{"formula": "KLi2FeO3", "sg": "Cmcm", "xc": "r2SCAN+U", "energy lowering from the trial's own spin structure to the most stable one found, whether collinear or non-collinear [meV per magnetic atom]": 0.0, "stabilisation energy of non-collinear magnetic order at fixed crystal structure [meV per magnetic atom]": 0.0, "E(lowest collinear) − E(noncollinear) [meV per magnetic atom]": 0.0, "E(lowest coplanar or collinear) − E(noncoplanar) [meV per magnetic atom]": 0.0, "energy gain of the most stable spin configuration, collinear or otherwise, over ferromagnetic alignment [meV per magnetic atom]": 157, "net magnetization μ₀M with unconstrained spin directions [T]": 0.00}
{"formula": "cubic Ti3Os", "sg": "Fm-3m", "xc": "r2SCAN", "largest atom-resolved magnetic moment [μ_B]": 1.21, "saturation magnetization [T]": 0.51, "Fermi-level spin polarization magnitude [%]": 8, "magnetic energy difference ΔE = E_other − EFM (lowest-energy other order) [meV per magnetic atom]": 82}
{"formula": "α-CdP2", "xc": "HSE06, with r2SCAN's spin-orbit correction", "calculated bandgap of the PV cell absorber [eV]": 2.11, "experimental value": "CdP2 (phase not stated): band gap = 2.02 eV"}
{"formula": "cubic K2LiMnH6", "sg": "Fm-3m", "xc": "r2SCAN", "largest atom-resolved magnetic moment [μ_B]": 3.10, "saturation magnetization [T]": 0.38, "Fermi-level spin polarization magnitude [%]": 100, "magnetic energy difference ΔE = E_other − EFM (lowest-energy other order) [meV per magnetic atom]": 60}
{"formula": "monoclinic Ca3Si4P6", "sg": "P2_1/m", "xc": "r2SCAN", "average volume per atom [Å^3/atom]": 21.1}
{"formula": "rhombohedral Ba2NF", "sg": "R-3m", "xc": "HSE06", "calculated minimum direct band gap [eV]": 1.91}
{"formula": "tetragonal La4Al3O10", "sg": "I4/mmm", "xc": "r2SCAN", "magnetization M [μB/atom]": 0.00}
{"formula": "CaMg9Al3", "sg": "C2/m", "xc": "r2SCAN", "average volume per atom [Å^3/atom]": 22.0}